DFT results

1. hydroxylated (0001) slab of hexagonal La2O3 (OH coverage: 10.0 nm⁻²), surface O atom (bonded to H and 3 La; 0.2 Å below the adsorbate-free surface's top heavy atom) beside the adsorbed product of the step O-H* + MoO2Cl2 → O-MoO2Cl* + HCl, coverage 0.83 per nm²: r2SCAN ΔSCF on r2SCAN+rVV10 geometries (remark: its lab check passed, but had no case like this; one of several forms of this termination; the surface is metastable, as it has a lower form; the substrate's O line converged slowly; the product may have lower forms) O 1s initial-state shift vs. the substrate line 0.85 eV
2. SiO2 on relaxed Si0.5Ge0.5(001), O atom (bonded to 2 Si at 1.62 to 1.68 Å with an angle of 117°; 3.1 Å from the defect's centre; 0.4 Å into the amorphous SiO2 from the interface) at a Ge dangling bond (backed by two Si and one Ge) (charge 0; spin moment 1 μB; 1.4 Å into the Si0.5Ge0.5 from the interface) in a stack: PBEsol ΔSCF on HSE06 geometries (remark: atoms' shifts narrowly missed their lab check; one small model of the interface; the alloy is an ordered stand-in) initial-state contribution to the O 1s core-level shift relative to the same atom without the defect 0.00 eV, O 1s chemical shift due to final-state effects, relative to the same atom in the defect-free system -0.04 eV